Calculated properties

With r2SCAN+rVV10, we obtain for a surface Ru atom (bonded to H and 9 Ru, and to Si of the adsorbate; 1.1 Å below the adsorbate-free surface's top heavy atom) beside reacted SiH2(NHtBu)2 (split into C8H20N2Si (on O and Ru) and 2 × H (on Ru)) on (0001) face of ruthenium with 25% of its hcp hollows filled by oxygen in a 2×2 superstructure (coverage 0.57 per nm²) (remark: other products may be lower) a bond length Ru-H of 1.64 Å, a shortest bond length Ru-Ru of 2.62 Å, a longest bond length Ru-Ru of 2.75 Å and a bond length Ru-Si (to the adsorbate) of 2.48 Å.